Relaxed structures from a DFT study of interstitial F at the coincidence interface of C54 TiSi2(001) with N-terminated TiN(111)

They can include metastable forms and reference structures, such as a clean host or a free molecule. Learned potentials proposed many of the starting structures, and made any amorphous part.

A periodic cell (FN76Si80Ti97), relaxed in r2SCAN with the first 59 atoms held:
254
Lattice="11.873 4.1324 0 2.3153 12.3972 0 0.3063 0.0938 21.0042" pbc="T T T"
Ti 1.578 0.713 17.341
Ti 7.681 5.336 17.333
Ti 9.275 7.725 17.336
Ti 6.421 7.929 17.324
Ti 3.5 8.15 17.324
Ti 5.175 10.5 17.3
Ti 6.746 12.921 17.267
Ti 6.043 2.951 17.36
Ti 3.167 3.127 17.389
Ti 10.599 5.1 17.385
Ti 4.798 5.538 17.368
Ti 1.856 5.755 17.435
Ti 12.162 7.48 17.368
Ti 10.864 10.109 17.398
Ti 7.993 10.312 17.367
Ti 2.295 10.737 17.427
Ti 12.488 12.507 17.434
Ti 9.603 12.75 17.401
Ti 11.27 15.127 17.386
N 4.554 2.164 18.408
N 10.671 6.753 18.432
N 7.794 7.007 18.414
N 2.052 7.411 18.446
N 1.678 2.338 18.463
N 6.182 4.607 18.523
N 6.521 9.55 18.486
N 5.36 12.186 18.52
N 9.073 4.479 18.644
N 9.327 9.389 18.632
N 3.772 9.729 18.599
N 10.901 11.841 18.568
N 8.017 12.063 18.587
N 9.78 14.42 18.577
N 14.333 16.489 18.624
N 12.162 9.112 18.674
N 12.675 14.261 18.685
N 3.288 4.793 19.037
N 4.884 7.175 19.005
Ti 4.228 11.303 19.947
Si 6.691 12.444 19.869
Si 4.202 8.616 19.964
Ti 9.151 11.1 19.983
Si 9.044 5.598 20.117
Ti 6.818 7.095 20.14
Ti 11.35 15.359 20.13
Si 1.913 1.937 20.195
Ti 4.386 2.995 20.168
Si 6.701 4.378 20.225
Si 4.327 5.831 20.167
Ti 11.506 7.205 20.189
Si 9.211 8.439 20.199
Si 6.61 9.917 20.213
Si 9.079 14.273 20.209
Si 11.72 4.642 20.271
Ti 1.909 7.104 20.342
Si 11.635 9.757 20.302
Si 11.436 12.152 20.262
Si 13.279 13.705 20.264
Si 2.072 4.324 20.4
Ti 2.792 9.069 1.193
Si 7.552 11.819 1.219
Ti 5.237 13.251 1.183
Ti 5.226 4.995 1.299
Ti 9.973 4.951 1.278
Si 5.193 7.718 1.29
Ti 7.586 9.072 1.256
Si 9.972 10.444 1.347
Si 5.21 10.587 1.274
Si 2.757 11.784 1.275
Ti 9.933 13.204 1.27
Si 12.342 14.683 1.328
Si 0.551 2.259 1.417
Si 5.267 2.254 1.396
Si 7.546 3.549 1.363
Si 2.886 3.594 1.399
Si 2.923 6.328 1.359
Si 7.68 6.361 1.358
Si 9.939 7.66 1.382
Ti 12.395 9.09 1.456
Si 12.278 11.764 1.501
Si 2.873 2.211 3.439
Si 2.798 7.71 3.418
Si 7.584 7.68 3.441
Ti 5.207 9.118 3.385
Si 2.879 10.489 3.401
Si 7.601 10.511 3.387
Si 5.134 11.87 3.403
Ti 0.484 0.802 3.466
Si 5.161 3.571 3.493
Si 9.885 3.579 3.467
Ti 2.833 4.981 3.511
Ti 7.569 4.96 3.501
Si 10.005 6.349 3.473
Si 5.251 6.404 3.456
Si 12.294 7.672 3.531
Ti 9.976 9.08 3.492
Si 9.922 11.809 3.487
Ti 7.536 13.215 3.454
Ti 12.29 13.263 3.476
Si 9.924 14.628 3.489
Si 12.379 10.505 3.577
Si 11.073 5.48 5.545
Si 6.434 8.421 5.491
Si 1.782 8.586 5.497
Si 4.012 9.805 5.519
Si 8.744 9.82 5.547
Si 3.933 1.575 5.555
Ti 1.592 2.866 5.649
Si 8.771 4.255 5.628
Si 1.563 5.501 5.639
Si 6.305 5.629 5.619
Ti 4.009 7.1 5.632
Si 11.223 8.536 5.625
Ti 6.405 11.268 5.561
Si 4.094 12.619 5.63
Si 8.761 12.604 5.616
Si 11.08 13.878 5.639
Ti 13.484 15.261 5.56
Ti 6.343 2.929 5.72
Si 4.024 4.322 5.653
Ti 8.811 7.001 5.66
Ti 11.146 11.128 5.719
Si 1.757 7.203 7.422
Si 10.924 7.021 7.454
Si 6.333 9.713 7.501
Si 8.48 8.526 7.64
Si 11.064 4.045 7.69
Ti 6.365 7.086 7.707
Ti 8.667 11.104 7.702
Ti 3.913 11.174 7.669
Si 8.81 5.547 7.835
Si 3.847 5.865 7.787
Si 10.977 12.616 7.76
Si 8.759 13.812 7.823
Si 13.402 13.963 7.809
Ti 11.075 15.255 7.825
Si 4.621 3.366 7.865
Si 2.067 3.881 7.893
Si 6.688 4.5 7.911
Si 4.259 8.574 7.853
Si 1.061 1.469 8.047
Si 6.254 12.055 8.112
Si 11.444 10.294 8.302
F 6.011 13.537 8.933
Si 8.071 6.985 9.549
Si 9.555 9.468 9.498
Si 3.17 9.677 9.588
Ti 1.894 5.766 9.828
Ti 10.542 5.116 9.925
Ti 12.187 7.489 9.922
Si 5.766 8.183 9.865
Si 7.383 10.842 9.865
Ti 12.57 12.53 9.891
Ti 6.144 2.933 10.023
Ti 3.234 3.018 10.01
Ti 4.988 5.495 9.967
Si 3.882 12.132 9.979
Ti 9.657 12.646 9.989
Si 11.338 15.141 10.277
N 6.544 9.532 10.8
N 3.356 4.812 11.026
N 10.732 6.733 11.093
N 5.004 7.221 11.123
N 2.006 7.403 11.085
N 12.348 9.117 11.118
N 8.104 11.903 11.121
N 14.339 16.553 11.057
N 4.62 2.228 11.171
N 1.706 2.452 11.155
N 9.142 4.281 11.199
N 6.238 4.566 11.182
N 7.861 6.965 11.241
N 9.424 9.36 11.213
N 11.023 11.811 11.172
N 5.135 12.189 11.204
N 12.549 14.184 11.197
N 9.848 14.38 11.163
N 3.611 9.784 11.275
Ti 3.081 1.468 12.324
Ti 9.277 6.014 12.326
Ti 3.366 6.495 12.252
Ti 10.853 8.394 12.3
Ti 2.1 9.026 12.347
Ti 12.344 10.796 12.289
Ti 8.219 13.635 12.339
Ti 7.551 3.672 12.42
Ti 4.68 3.906 12.415
Ti 1.879 4.123 12.362
Ti 12.149 5.832 12.354
Ti 6.348 6.207 12.388
Ti 7.937 8.635 12.363
Ti 4.987 8.858 12.401
Ti 9.556 11.022 12.375
Ti 6.578 11.3 12.356
Ti 3.723 11.447 12.47
Ti 11.103 13.412 12.474
Ti 12.841 15.791 12.452
N 1.577 0.753 13.646
N 6.067 2.922 13.625
N 3.183 3.145 13.631
N 10.61 5.092 13.615
N 7.725 5.311 13.634
N 4.793 5.55 13.614
N 1.917 5.769 13.608
N 12.206 7.504 13.605
N 9.314 7.7 13.591
N 6.418 7.919 13.593
N 3.515 8.12 13.602
N 10.91 10.08 13.626
N 8.015 10.304 13.581
N 5.143 10.511 13.617
N 12.507 12.463 13.641
N 9.617 12.699 13.64
N 6.746 12.925 13.61
N 2.256 10.7 13.672
N 11.284 15.1 13.676
Ti 4.566 2.217 14.85
Ti 7.781 6.973 14.843
Ti 4.926 7.183 14.839
Ti 8.146 11.953 14.832
Ti 5.247 12.179 14.841
Ti 1.68 2.433 14.879
Ti 11.932 4.148 14.921
Ti 9.084 4.37 14.881
Ti 6.189 4.586 14.922
Ti 3.312 4.822 14.899
Ti 10.675 6.755 14.864
Ti 2.034 7.389 14.91
Ti 12.29 9.156 14.877
Ti 9.407 9.379 14.855
Ti 6.523 9.578 14.854
Ti 3.638 9.81 14.873
Ti 11.023 11.76 14.93
Ti 12.657 14.146 14.918
Ti 9.773 14.378 14.894
N 3.061 1.486 16.079
N 7.579 3.644 16.126
N 4.67 3.876 16.127
N 1.8 4.098 16.134
N 12.07 5.818 16.114
N 9.19 6.042 16.118
N 6.277 6.25 16.113
N 3.406 6.467 16.147
N 10.79 8.451 16.107
N 7.896 8.647 16.08
N 5.026 8.838 16.078
N 9.502 11.05 16.146
N 6.645 11.245 16.055
N 3.77 11.456 16.13
N 8.261 13.663 16.084
N 2.136 9.067 16.154
N 12.398 10.821 16.165
N 11.132 13.442 16.159
N 12.774 15.814 16.156

A periodic cell (FN76Si80Ti97), relaxed in r2SCAN with the first 59 atoms held:
254
Lattice="11.873 4.1324 0 2.3153 12.3972 0 0.3063 0.0938 21.0042" pbc="T T T"
Ti 1.578 0.713 17.341
Ti 7.681 5.336 17.333
Ti 9.275 7.725 17.336
Ti 6.421 7.929 17.324
Ti 3.5 8.15 17.324
Ti 5.175 10.5 17.3
Ti 6.746 12.921 17.267
Ti 6.043 2.951 17.36
Ti 3.167 3.127 17.389
Ti 10.599 5.1 17.385
Ti 4.798 5.538 17.368
Ti 1.856 5.755 17.435
Ti 12.162 7.48 17.368
Ti 10.864 10.109 17.398
Ti 7.993 10.312 17.367
Ti 2.295 10.737 17.427
Ti 12.488 12.507 17.434
Ti 9.603 12.75 17.401
Ti 11.27 15.127 17.386
N 4.554 2.164 18.408
N 10.671 6.753 18.432
N 7.794 7.007 18.414
N 2.052 7.411 18.446
N 1.678 2.338 18.463
N 6.182 4.607 18.523
N 6.521 9.55 18.486
N 5.36 12.186 18.52
N 9.073 4.479 18.644
N 9.327 9.389 18.632
N 3.772 9.729 18.599
N 10.901 11.841 18.568
N 8.017 12.063 18.587
N 9.78 14.42 18.577
N 14.333 16.489 18.624
N 12.162 9.112 18.674
N 12.675 14.261 18.685
N 3.288 4.793 19.037
N 4.884 7.175 19.005
Ti 4.228 11.303 19.947
Si 6.691 12.444 19.869
Si 4.202 8.616 19.964
Ti 9.151 11.1 19.983
Si 9.044 5.598 20.117
Ti 6.818 7.095 20.14
Ti 11.35 15.359 20.13
Si 1.913 1.937 20.195
Ti 4.386 2.995 20.168
Si 6.701 4.378 20.225
Si 4.327 5.831 20.167
Ti 11.506 7.205 20.189
Si 9.211 8.439 20.199
Si 6.61 9.917 20.213
Si 9.079 14.273 20.209
Si 11.72 4.642 20.271
Ti 1.909 7.104 20.342
Si 11.635 9.757 20.302
Si 11.436 12.152 20.262
Si 13.279 13.705 20.264
Si 2.072 4.324 20.4
Ti 2.789 9.04 1.19
Ti 7.586 9.04 1.249
Si 7.555 11.774 1.195
Ti 5.237 13.218 1.154
Ti 9.976 4.923 1.284
Ti 5.228 4.967 1.287
Si 5.194 7.686 1.291
Si 9.979 10.409 1.346
Si 5.197 10.538 1.262
Si 2.747 11.745 1.266
Ti 9.929 13.171 1.267
Si 12.338 14.644 1.346
Si 0.544 2.249 1.394
Si 5.269 2.235 1.38
Si 7.552 3.521 1.366
Si 2.894 3.58 1.38
Si 2.922 6.309 1.359
Si 7.686 6.329 1.354
Si 9.94 7.636 1.382
Ti 12.394 9.072 1.449
Si 12.273 11.741 1.518
Ti 0.496 0.772 3.419
Si 2.861 2.157 3.373
Si 5.29 6.347 3.436
Si 7.623 7.64 3.439
Si 2.806 7.671 3.428
Ti 5.225 9.075 3.383
Si 2.883 10.43 3.406
Si 7.636 10.461 3.37
Si 5.191 11.835 3.35
Ti 7.602 13.154 3.393
Si 5.197 3.548 3.481
Si 9.921 3.538 3.486
Ti 2.867 4.936 3.494
Ti 7.613 4.922 3.505
Si 10.035 6.323 3.474
Si 12.332 7.65 3.502
Ti 10.015 9.038 3.501
Si 9.979 11.761 3.486
Ti 12.336 13.214 3.523
Si 9.975 14.585 3.49
Si 12.419 10.463 3.593
Si 4.102 1.635 5.353
Si 3.945 12.342 5.435
Si 11.12 5.416 5.549
Si 6.468 8.356 5.48
Si 4.006 9.68 5.531
Si 8.761 9.781 5.521
Ti 6.425 11.2 5.505
Ti 1.643 2.824 5.564
Si 8.82 4.221 5.641
Si 6.325 5.546 5.629
Ti 4.074 7.007 5.58
Si 1.809 8.432 5.612
Si 11.273 8.443 5.639
Si 8.81 12.539 5.598
Ti 13.503 15.19 5.604
Ti 6.387 2.866 5.701
Si 4.059 4.257 5.661
Si 1.712 5.546 5.675
Ti 8.837 6.954 5.654
Si 11.091 13.834 5.683
Ti 11.189 11.064 5.765
Si 2.764 1.137 7.128
Si 11.082 6.813 7.481
Si 6.309 9.67 7.484
Si 8.425 8.518 7.568
Ti 4.032 11.086 7.629
Si 11.302 4.117 7.739
Ti 6.388 7.012 7.705
Ti 8.786 11.025 7.719
Si 13.111 11.378 7.687
Si 4.599 2.962 7.82
Si 2.017 3.947 7.816
Si 3.541 5.992 7.803
Si 4.261 8.482 7.836
Si 10.986 12.548 7.839
Si 8.792 13.774 7.821
Ti 11.119 15.243 7.832
Si 6.603 4.416 7.897
Si 8.745 5.515 7.851
Si 13.441 14.001 7.897
Si 11.372 9.599 8.018
Si 6.422 11.916 8.117
F 1.858 1.37 9.28
Si 9.587 9.25 9.525
Si 8.159 7.043 9.556
Si 3.254 9.653 9.572
Ti 10.482 5.126 9.943
Ti 1.872 5.811 9.858
Ti 12.083 7.647 9.91
Si 5.789 8.172 9.852
Si 7.496 10.786 9.902
Si 3.898 12.207 9.945
Ti 6.071 2.921 10.017
Ti 3.145 3.082 10.027
Ti 4.935 5.532 9.964
Ti 12.519 12.619 9.979
Ti 9.654 12.668 10.01
Si 11.311 15.165 10.277
N 6.554 9.531 10.796
N 12.017 4.206 11.023
N 3.321 4.854 11.028
N 4.558 2.215 11.137
N 10.712 6.758 11.115
N 4.995 7.231 11.119
N 1.984 7.442 11.104
N 12.309 9.182 11.139
N 8.103 11.906 11.129
N 1.663 2.562 11.245
N 9.112 4.304 11.2
N 6.201 4.582 11.16
N 7.845 6.983 11.247
N 9.408 9.387 11.244
N 11.014 11.829 11.167
N 5.137 12.213 11.206
N 12.541 14.227 11.219
N 9.825 14.404 11.159
N 3.603 9.801 11.264
Ti 3.063 1.499 12.335
Ti 12.135 5.865 12.347
Ti 9.257 6.038 12.339
Ti 3.357 6.521 12.268
Ti 10.831 8.418 12.333
Ti 12.331 10.835 12.318
Ti 8.194 13.659 12.33
Ti 7.524 3.693 12.405
Ti 4.651 3.925 12.402
Ti 1.859 4.172 12.398
Ti 6.337 6.22 12.383
Ti 7.926 8.649 12.376
Ti 4.984 8.871 12.401
Ti 2.099 9.054 12.367
Ti 9.552 11.043 12.392
Ti 6.556 11.321 12.35
Ti 3.709 11.475 12.446
Ti 11.087 13.44 12.49
Ti 12.83 15.815 12.455
N 1.562 0.771 13.645
N 6.048 2.935 13.62
N 3.17 3.167 13.643
N 10.598 5.112 13.62
N 7.708 5.32 13.633
N 4.782 5.562 13.614
N 1.906 5.801 13.634
N 12.19 7.527 13.625
N 9.301 7.714 13.609
N 6.407 7.927 13.594
N 3.51 8.143 13.609
N 10.899 10.101 13.649
N 8.002 10.321 13.587
N 5.13 10.53 13.609
N 9.602 12.718 13.645
N 6.732 12.941 13.606
N 2.254 10.724 13.672
N 12.497 12.491 13.655
N 11.269 15.12 13.675
Ti 7.768 6.981 14.844
Ti 4.916 7.194 14.84
Ti 8.137 11.965 14.833
Ti 5.237 12.191 14.837
Ti 4.556 2.229 14.852
Ti 1.67 2.447 14.884
Ti 11.925 4.163 14.919
Ti 9.07 4.381 14.881
Ti 6.176 4.593 14.918
Ti 3.307 4.836 14.905
Ti 10.667 6.768 14.876
Ti 2.027 7.408 14.919
Ti 12.28 9.177 14.894
Ti 9.394 9.392 14.863
Ti 6.513 9.586 14.854
Ti 3.633 9.827 14.87
Ti 11.015 11.777 14.94
Ti 12.652 14.167 14.916
Ti 9.764 14.39 14.891
N 3.057 1.491 16.08
N 7.572 3.65 16.125
N 4.664 3.881 16.129
N 1.797 4.106 16.139
N 12.066 5.825 16.118
N 9.183 6.048 16.12
N 6.271 6.253 16.114
N 10.784 8.459 16.114
N 7.889 8.652 16.082
N 5.02 8.845 16.076
N 9.497 11.058 16.148
N 6.64 11.251 16.053
N 3.766 11.463 16.13
N 8.256 13.671 16.083
N 3.402 6.474 16.151
N 2.134 9.08 16.156
N 12.394 10.833 16.172
N 11.129 13.453 16.16
N 12.769 15.824 16.157

A periodic cell (FN76Si80Ti97), relaxed in r2SCAN with the first 59 atoms held:
254
Lattice="11.873 4.1324 0 2.3153 12.3972 0 0.3063 0.0938 21.0042" pbc="T T T"
Ti 1.578 0.713 17.341
Ti 7.681 5.336 17.333
Ti 9.275 7.725 17.336
Ti 6.421 7.929 17.324
Ti 3.5 8.15 17.324
Ti 5.175 10.5 17.3
Ti 6.746 12.921 17.267
Ti 6.043 2.951 17.36
Ti 3.167 3.127 17.389
Ti 10.599 5.1 17.385
Ti 4.798 5.538 17.368
Ti 1.856 5.755 17.435
Ti 12.162 7.48 17.368
Ti 10.864 10.109 17.398
Ti 7.993 10.312 17.367
Ti 2.295 10.737 17.427
Ti 12.488 12.507 17.434
Ti 9.603 12.75 17.401
Ti 11.27 15.127 17.386
N 4.554 2.164 18.408
N 10.671 6.753 18.432
N 7.794 7.007 18.414
N 2.052 7.411 18.446
N 1.678 2.338 18.463
N 6.182 4.607 18.523
N 6.521 9.55 18.486
N 5.36 12.186 18.52
N 9.073 4.479 18.644
N 9.327 9.389 18.632
N 3.772 9.729 18.599
N 10.901 11.841 18.568
N 8.017 12.063 18.587
N 9.78 14.42 18.577
N 14.333 16.489 18.624
N 12.162 9.112 18.674
N 12.675 14.261 18.685
N 3.288 4.793 19.037
N 4.884 7.175 19.005
Ti 4.228 11.303 19.947
Si 6.691 12.444 19.869
Si 4.202 8.616 19.964
Ti 9.151 11.1 19.983
Si 9.044 5.598 20.117
Ti 6.818 7.095 20.14
Ti 11.35 15.359 20.13
Si 1.913 1.937 20.195
Ti 4.386 2.995 20.168
Si 6.701 4.378 20.225
Si 4.327 5.831 20.167
Ti 11.506 7.205 20.189
Si 9.211 8.439 20.199
Si 6.61 9.917 20.213
Si 9.079 14.273 20.209
Si 11.72 4.642 20.271
Ti 1.909 7.104 20.342
Si 11.635 9.757 20.302
Si 11.436 12.152 20.262
Si 13.279 13.705 20.264
Si 2.072 4.324 20.4
Ti 2.791 9.058 1.197
Si 7.554 11.807 1.207
Ti 5.239 13.239 1.163
Ti 9.975 4.939 1.282
Ti 5.228 4.986 1.3
Si 5.191 7.706 1.302
Ti 7.586 9.056 1.251
Si 9.976 10.429 1.345
Si 5.206 10.561 1.27
Si 2.754 11.767 1.269
Ti 9.935 13.192 1.269
Si 12.34 14.664 1.342
Si 0.546 2.257 1.403
Si 5.272 2.252 1.396
Si 7.548 3.538 1.372
Si 2.892 3.595 1.387
Si 2.927 6.326 1.365
Si 7.682 6.356 1.372
Si 9.939 7.653 1.378
Ti 12.396 9.087 1.453
Si 12.277 11.763 1.506
Ti 0.485 0.795 3.436
Si 2.862 2.194 3.394
Si 2.796 7.7 3.441
Ti 5.217 9.107 3.406
Si 2.881 10.479 3.407
Si 7.636 10.492 3.357
Si 5.148 11.864 3.369
Ti 7.566 13.196 3.442
Si 5.167 3.565 3.5
Si 9.903 3.559 3.482
Ti 7.585 4.943 3.518
Ti 2.851 4.963 3.511
Si 10.005 6.347 3.466
Si 5.266 6.38 3.466
Si 7.581 7.678 3.468
Si 12.319 7.66 3.514
Ti 10.008 9.058 3.496
Si 9.962 11.79 3.479
Ti 12.319 13.241 3.507
Si 9.954 14.603 3.496
Si 12.405 10.494 3.579
Si 3.968 1.587 5.475
Si 11.082 5.471 5.524
Si 4.011 9.808 5.527
Si 8.757 9.807 5.503
Ti 6.42 11.241 5.489
Si 4.058 12.584 5.536
Ti 1.628 2.866 5.613
Si 8.802 4.251 5.649
Si 1.617 5.516 5.634
Si 6.31 5.596 5.638
Ti 4.055 7.116 5.618
Si 6.457 8.469 5.56
Si 11.249 8.451 5.65
Si 1.821 8.565 5.577
Si 8.795 12.55 5.592
Ti 13.512 15.265 5.595
Ti 6.369 2.902 5.698
Si 4.003 4.308 5.721
Ti 8.814 6.985 5.659
Ti 11.168 11.078 5.74
Si 11.104 13.863 5.675
Si 10.982 6.842 7.497
Si 8.384 8.554 7.549
Si 13.288 11.346 7.543
Si 6.404 9.977 7.639
Ti 3.964 11.232 7.639
Si 6.127 12.7 7.569
Si 11.206 4.186 7.7
Ti 6.359 7.059 7.716
Ti 8.863 11.023 7.694
Si 4.612 2.818 7.783
Si 2.284 3.976 7.792
Si 3.696 6.082 7.841
Si 4.392 8.673 7.834
Si 11.07 12.537 7.814
Si 8.864 13.744 7.788
Ti 11.089 15.255 7.83
Si 6.534 4.434 7.899
Si 8.672 5.528 7.863
Si 13.427 14.065 7.881
Si 1.692 1.484 7.992
Si 11.422 9.635 8.048
F 6.546 12.408 9.286
Si 9.592 9.255 9.504
Si 8.147 7.081 9.55
Si 3.26 9.732 9.563
Ti 1.899 5.763 9.824
Si 7.451 10.856 9.836
Ti 10.475 5.125 9.935
Ti 12.156 7.543 9.88
Si 5.785 8.216 9.86
Ti 6.099 2.912 10.008
Ti 3.189 3.039 9.993
Ti 4.967 5.54 9.988
Si 3.853 12.241 9.989
Ti 9.672 12.631 9.982
Ti 12.557 12.599 9.954
Si 11.315 15.152 10.275
N 6.553 9.585 10.798
N 11.994 4.187 11.045
N 3.343 4.827 11.007
N 4.586 2.204 11.139
N 10.728 6.749 11.095
N 5.008 7.241 11.116
N 2 7.415 11.086
N 12.338 9.138 11.119
N 8.126 11.881 11.144
N 1.685 2.473 11.163
N 9.119 4.292 11.204
N 6.224 4.572 11.164
N 7.851 6.987 11.242
N 9.428 9.367 11.227
N 11.037 11.807 11.152
N 5.098 12.197 11.236
N 12.548 14.207 11.206
N 9.834 14.383 11.153
N 3.598 9.795 11.269
Ti 3.072 1.485 12.32
Ti 9.262 6.032 12.328
Ti 3.365 6.506 12.261
Ti 10.853 8.4 12.304
Ti 12.346 10.806 12.293
Ti 8.208 13.645 12.327
Ti 7.533 3.682 12.409
Ti 4.669 3.912 12.399
Ti 1.877 4.135 12.358
Ti 12.136 5.851 12.353
Ti 6.348 6.219 12.385
Ti 7.939 8.65 12.371
Ti 4.985 8.868 12.402
Ti 2.105 9.036 12.359
Ti 9.563 11.028 12.374
Ti 6.57 11.304 12.358
Ti 3.707 11.459 12.469
Ti 11.095 13.416 12.478
Ti 12.821 15.798 12.463
N 1.566 0.762 13.648
N 6.057 2.924 13.619
N 3.178 3.151 13.631
N 10.6 5.102 13.616
N 7.716 5.314 13.63
N 4.789 5.553 13.609
N 1.916 5.776 13.612
N 12.202 7.513 13.609
N 9.31 7.708 13.598
N 6.414 7.925 13.593
N 3.514 8.129 13.605
N 10.911 10.084 13.634
N 8.013 10.312 13.585
N 5.133 10.521 13.617
N 12.503 12.471 13.643
N 9.611 12.705 13.64
N 6.74 12.931 13.604
N 2.247 10.71 13.677
N 11.274 15.106 13.673
Ti 4.561 2.22 14.845
Ti 7.774 6.976 14.843
Ti 4.919 7.186 14.837
Ti 8.145 11.957 14.83
Ti 5.243 12.186 14.839
Ti 1.675 2.438 14.88
Ti 11.925 4.155 14.924
Ti 9.077 4.377 14.879
Ti 6.179 4.588 14.916
Ti 3.31 4.826 14.896
Ti 10.672 6.76 14.868
Ti 2.031 7.395 14.912
Ti 12.29 9.161 14.878
Ti 9.405 9.383 14.858
Ti 6.516 9.579 14.855
Ti 3.632 9.817 14.873
Ti 11.022 11.764 14.935
Ti 12.651 14.152 14.918
Ti 9.772 14.382 14.889
N 3.06 1.489 16.08
N 7.574 3.647 16.123
N 4.667 3.878 16.126
N 1.8 4.1 16.136
N 12.068 5.822 16.115
N 9.187 6.045 16.119
N 6.274 6.25 16.113
N 3.404 6.467 16.148
N 10.789 8.454 16.11
N 7.894 8.65 16.08
N 5.022 8.84 16.076
N 9.5 11.053 16.146
N 6.643 11.248 16.053
N 3.767 11.459 16.13
N 8.259 13.667 16.082
N 2.134 9.071 16.155
N 12.398 10.823 16.166
N 11.128 13.445 16.159
N 12.769 15.817 16.157
